First-principles data

diffusion of the pair of substitutional Mn and a vacancy on Ru sites along the Σ3 (112)[1-10] symmetric tilt grain boundary in CsCl-type RuAl
functional: PBEsol
remark: not checked against measurements
E_segr vs the same defect in bulk RuAl (<0 = bound): -0.29 eV